Calculated properties

(0001)-oriented β-trisilicon tetranitride surface (P6_3/m, No. 176), 4.4 Å thin film / PBE0@PBE / calculated bandgap 3.30 eV [experiment: bulk Si3N4 (amorphous): band gap = 5.0 eV (stoichiometric)]
(110)-oriented full-Heusler FeCo2Ge surface, 8.1 Å thin film / PBE / calculated bandgap 0.00 eV
Ti12BCSi4 (P-62m, No. 189) / PW91 / calculated bandgap 0.00 eV
ordered HfSnSe0.5S3.5 (P1, No. 1) / HSE06 / calculated bandgap 0.67 eV